First-principles data

According to DFT (r2SCAN), a neutral zirconium vacancy (site 3 of 3) in YZr$_5$N$_6$ in #12 (36-atom host supercell) has a near-Fermi-level density of states (DOS, window half-width ≈ 0.4 eV) of 0.240 states/eV per atom.

At the DFT (r2SCAN) level, TaSe$_2$ in #12 shows a near-Fermi-level density of states (DOS, window half-width ≈ 0.4 eV) of 0.393 states/eV per atom.

At the rMS-RPBEl level, a neutral iridium vacancy in VWIr$_2$ in #123 (32-atom host supercell) shows a near-Fermi-level density of states (DOS, window half-width ≈ 0.4 eV) of 0.763 states/eV per atom.

At the hybrid DFT (HSE06) level, Y$_2$Pt$_4$InGa$_3$ in #115 shows a near-Fermi-level density of states (DOS, window half-width ≈ 0.4 eV) of 0.396 states/eV per atom.

At the r2SCAN+rVV10 level, Ti$_5$Ni$_7$ in #164 shows a near-Fermi-level density of states (DOS, window half-width ≈ 0.4 eV) of 1.175 states/eV per atom.

According to DFT (r2SCAN), YScAl2 in P4/mmm has a near-Fermi-level density of states (DOS, window half-width ≈ 0.4 eV) of 0.441 states/eV per atom, a modulus of rigidity (Hill average) of 40.08 GPa, an isotropic Young's modulus in the Voigt–Reuss–Hill (VRH) scheme of 101.4 GPa, a ΔH$_{mix}$ relative to YAl (Pm-3m) and ScAl (Pm-3m) of 38.21 meV/atom, a ν$_H$ of 0.265 and a polycrystalline longitudinal elastic wave velocity v$_l$ of 5.857 km/s.

According to DFT (r2SCAN), Nb substituting for Al in Ti3AlC in Pm-3m (14.3% Nb) has a near-Fermi-level density of states (DOS, window half-width ≈ 0.4 eV) of 0.597 states/eV per atom.

According to DFT-PBEsol, a titanium atom occupying a zirconium lattice site (7-fold site) in Zr$_5$Ge$_4$ in #193 (site fraction 1/20) has a near-Fermi-level density of states (DOS, window half-width ≈ 0.4 eV) of 0.531 states/eV per atom.

According to DFT-PBEsol, a germanium atom occupying an aluminum lattice site in Ag$_5$Al in #59 (site fraction 1/4) has a near-Fermi-level density of states (DOS, window half-width ≈ 0.4 eV) of 0.296 states/eV per atom.

According to HSE12s, a neutral niobium vacancy (14-fold site) in Nb$_8$Mn in #139 (27-atom host supercell) (remark: doubtful) has a near-Fermi-level density of states (DOS, window half-width ≈ 0.4 eV) of 0.917 states/eV per atom.

According to hybrid DFT (HSE06), a copper substitutional in A7 Sb (site fraction 1/32) (remark: doubtful: this method may have relaxed the cell to another structure than the given one) has a near-Fermi-level density of states (DOS, window half-width ≈ 0.4 eV) of 0.206 states/eV per atom.

At the DFT (LDA) level, HfTi$_4$S$_4$Se$_6$ in #156 shows a near-Fermi-level density of states (DOS, window half-width ≈ 0.4 eV) of 0.367 states/eV per atom.

At the hybrid DFT (HSE06) level, a cadmium atom occupying an aluminum lattice site in CrCuAl in #129 (site fraction 1/8) shows a near-Fermi-level density of states (DOS, window half-width ≈ 0.4 eV) of 0.234 states/eV per atom.

According to rMS-RPBEl, FeIr$_7$ in #139 has a near-Fermi-level density of states (DOS, window half-width ≈ 0.4 eV) of 0.885 states/eV per atom and a maximum local spin moment of 3.128 μ_B.

At the TM level, Au$_4$Sn$_3$ in #220 shows a near-Fermi-level density of states (DOS, window half-width ≈ 0.4 eV) of 0.368 states/eV per atom.

At the DFT (r2SCAN) level, ZrWCoSi$_2$ in #119 shows a near-Fermi-level density of states (DOS, window half-width ≈ 0.4 eV) of 0.608 states/eV per atom, a degree of spin polarisation around E$_F$ of -14.97 % and a maximum local spin moment of 1.563 μ_B.